Compound, Space group, Theory, Result
triclinic Zn2GaSe3Br, P1, r²SCAN+rVV10, density 5.03 g/cm³; energy above competing phases 19 meV/atom; cohesive energy 3.10 eV/atom
orthorhombic Cs7BiTe (cesium bismuth telluride), Amm2, r²SCAN+rVV10, density 3.65 g/cm³; energy above competing phases 53 meV/atom; cohesive energy 1.77 eV/atom; states at Fermi level 0.35 per eV per atom
cubic Cd4OF6, P-43m, DFT (r2SCAN), density 5.92 g/cm³; cohesive energy 3.25 eV/atom
SrAlH4Cl, Pmmn, DFT (PBE), density 2.48 g/cm³; energy above competing phases 66 meV/atom; cohesive energy 2.86 eV/atom